Simulation summary

clean NiAl(110) slab, surface Ni atom (bonded to 6 Al and 4 Ni, and to Si of the adsorbate; 0.2 Å below the adsorbate-free surface's top heavy atom) beside intact adsorbed Si(OEt)4, adsorbate coverage of 1.08 per nm²; PBEsol ΔSCF on r2SCAN+rVV10 geometries (remark: its lab check passed, but had no case like this; partly dissociated, with a bond stretched by over 18%); Ni 2p3/2 BE (vs. EF, one-point calibration to experiment) 853.25 eV; nickel 2p3/2 core-electron binding energy shift (ΔCEBE) from the same level in the substrate 0.38 eV
clean (010)-oriented NiSi surface (Pnma convention, b shorter than a and c), surface Ni atom (bonded to 4 Si, and to Cl of the adsorbate; 0.2 Å above the adsorbate-free surface's top heavy atom) beside intact adsorbed SnCl4, adsorbate coverage of 0.89 per nm²; r2SCAN ΔSCF on r2SCAN+rVV10 geometries (remark: its lab check passed, but had no case like this; the thin slab distorts; the surface is metastable, as it has a lower form; partly dissociated, with a bond stretched by over 18%; its calibration, in a metal, may not carry over; at best metastable, as a reacted form is lower); Ni 2p3/2 BE (vs. EF, one-point calibration to experiment) 852.92 eV